{"compound": "MgCr2Te4", "space_group": "Fd-3m", "method": "DFT-r2SCAN", "ρ_calc [g/cm³]": 5.40, "energy relative to competing phases [meV per atom]": 11, "cohesion energy [eV/atom]": 3.16}